DFT results

tetragonal NbO6RuSr2 (I4/m, No. 87) by r²SCAN -> E_form -2.70 eV per atom
tetragonal Ag2MgS4Si (I-42m, No. 121) by r²SCAN -> magnetic moment per atom 0.00 μB per atom
monoclinic AgGaSSe (Cc, No. 9), (110) slab by r²SCAN -> surface formation energy 0.39 J m⁻²
In7Ga8Al16WO48 (C2) by r²SCAN (remark: the magnetic order is undecided) -> magnetic moment per atom 0.04 μB per atom
tetragonal Ag8Al7Cd16HfO32 (I-42m, No. 121) by r²SCAN -> magnetic moment per atom 0.00 μB per atom
Li4CaMg8 (I4/mmm) by r²SCAN+rVV10 -> magnetic moment per atom 0.00 μB per atom
hexagonal Ni2Pt3Sr (P6/mmm, No. 191), (20-21) slab by RPBE -> RPBE-calculated hydrogen adsorption energy ΔE_H* -0.78 eV, RPBE-calculated sulfur adsorption energy ΔE_S* -2.04 eV, difference in energy of adsorption (H minus S) at the GGA-RPBE level 1.26 eV
orthorhombic Al2GeN4Zn (Pmn21, No. 31) by HSE06 -> calculated E_g^dir 4.46 eV
tetragonal WSi2 (I4/mmm), temperature: 1600 by PET-MAD, by classical dynamics -> linear thermal expansivity α averaged over 300–1600 K in MD with a foundation potential 9.8 ppm/°C
Ni15Ti4O24 (Cm) by r²SCAN -> modulus of rigidity (G) 77 GPa, modulus of elasticity in tension 198 GPa
Y4Ti3GeO14 (R-3m) by r²SCAN -> bulk modulus B_0 207 GPa
Li6V2O7 (P-1) by r²SCAN+rVV10 -> max. atomic moment 0.71 μ_B, saturation magnetisation μ_0M_s 0.00 T, energy by which FM order is favored over the best competing order -25 meV per magnetic atom
Ti3V2Ge3 (P63/mcm) by r²SCAN+rVV10 -> bulk modulus B_0 149 GPa
CrTi2O6 (P-31m), (10-10) surface by r²SCAN+U+rVV10 -> surface formation energy 1.07 J m⁻²
monoclinic Al10O19Si2 (Pm, No. 6) by HSE06 -> calculated E_g^dir 5.80 eV
monoclinic Si4Y5 (P21/c, No. 14), V_Y^{0} defect by r²SCAN -> change in net magnetic moment per vacancy 1.54 μ_B
trigonal PaPt5 (P-3m1, No. 164), (0001) slab by r²SCAN -> surface formation energy 1.16 J m⁻²
Au3HfTe4 (P-43m) by r²SCAN+rVV10 -> magnetic moment per atom 0.00 μB per atom
rhombohedral Ag6Pd7 (R-3m, No. 166), (01-12) slab by r²SCAN -> work function 4.72 eV
tetragonal Cu2Hf2In (P42/mnm, No. 136), (100) slab by r²SCAN -> work function 3.93 eV
tetragonal Hf4N5 (I4/m, No. 87) by r²SCAN, harmonic -> lowest Γ-point optical phonon frequency (r2SCAN, negative if imaginary) 75 cm⁻¹, r2SCAN frequency of the highest-lying Γ phonon before the LO-TO correction 602 cm⁻¹, lowest r2SCAN phonon frequency at zone-boundary points q = G/2 (negative if imaginary) 52 cm⁻¹, frequency of the leading phonon instability in r²SCAN (negative, 0 if no mode is unstable) 0 cm⁻¹, highest r2SCAN phonon frequency 674 cm⁻¹, average phonon frequency (r2SCAN) 342 cm⁻¹
LaMnSbO6 (P312), (10-11) surface by r²SCAN+U -> surface formation energy 1.13 J m⁻²
K2AuI (I41/amd) by r²SCAN+rVV10 -> average volume per atom 39.5 Å3/atom
chromium gallium carbide MAX phase by LDA -> average volume per atom 10.5 Å3/atom